DFT results

| crystal | space group | theory | result |
|---|---|---|---|
| La4Y4Sc | I4/mmm | r²SCAN | electrons per atom (filled shells, La 5d) 2.5; band centre from the Fermi level (filled shells, La 5d) -1.00 eV; electrons per atom (filled shells, La 4f) 0.1; band centre from the Fermi level (filled shells, La 4f) -0.59 eV; electrons per atom (filled shells, Y 4d) 1.9; band centre from the Fermi level (filled shells, Y 4d) -0.87 eV |
| Pu₃CuTl₂O₁₂ | C2/m | r²SCAN | computed least direct gap 1.05 eV; computed band gap with spin-orbit coupling 0.79 eV |
| C₁₄H₁₉NO | Pc | r²SCAN+rVV10 | quadrupole coupling size (N) 4.44 MHz; highest NQR line (N) 3.66 MHz |
| Ga₂GeSe₆ | C2/c | r²SCAN+rVV10 | energy above hull 84 meV/atom; cohesive energy 3.33 eV/atom; density 4.49 g/cm³ |
| KNpTaO6 | Imma | r²SCAN+U | field gradient Vzz (K) -0.84 ×10²¹ V/m²; field gradient's asymmetry (K) 0.73; quadrupole coupling size (K) 1.23 MHz; highest NQR line (K) 0.668 MHz; field gradient Vzz (Ta) -19.8 ×10²¹ V/m²; field gradient's asymmetry (Ta) 0.04 |
| PtNiCl₆ | P-31c | r²SCAN+U+rVV10 | energy above hull 0.0 meV/atom; density 4.37 g/cm³; formation energy with spin-orbit coupling -0.800 eV/atom |
| TiNiC | P-62m | r²SCAN | quadrupole coupling size (Ni) 11.4 MHz; highest NQR line (Ni) 5.98 MHz |
| GaTa₂Hf | Cmcm | r²SCAN | nearest neighbours (Ta–Ga) 2.75 Å; nearest neighbours (Ta–Ta) 2.76 Å; nearest neighbours (Hf–Ga) 2.79 Å |
| PdHfAs₂ | P4/nmm | r²SCAN | formation energy -0.68 eV per atom |
| Ni3P-type Ta₃Ge | - | r²SCAN | mean Bader charge (Ta) 0.50 e; mean Bader charge (Ge) -1.51 e |
| C₅H₁₆Cl₂O₉P₂Zn | P-1 | r²SCAN+rVV10 shifted to the HSE06 gap | refractive index at 589 nm (at 38° from b) 1.58; refractive index at 589 nm (at 28° from c) 1.61; refractive index at 589 nm (at 39° from a) 1.65 |
| olivine-type EuNaGeO₄ | - | r²SCAN | site moments (Eu) 5.93 μB |
| GaNH₂ | P3m1 | r²SCAN+rVV10 shifted to the HSE06 gap | refractive index at long wavelengths 1.83; electronic permittivity 3.36; refractive index at 589 nm 1.86; birefringence at long wavelengths 0.051; birefringence at 589 nm 0.059; Abbe number 38 |
| Ga₂Cu₁₅Sr₂ | R-3m | r²SCAN | permittivity at 633 nm (ε1) -12; permittivity at 633 nm (ε2) 12 |
| UKCs₂S₄ | P2/m | r²SCAN+rVV10 shifted to the HSE06 gap | computed onset above band gap 0.35 eV; onset of direct absorption at 10 per μm 3.22 eV; direct absorption at 589 nm 0.00 per μm; efficiency of an ideal solar cell 0.5 μm thick by direct absorption 8.5 % |
| LaSc2Zn3 | P4/mmm | r²SCAN | permittivity at 633 nm (ε1) 0.70; permittivity at 633 nm (ε2) 19 |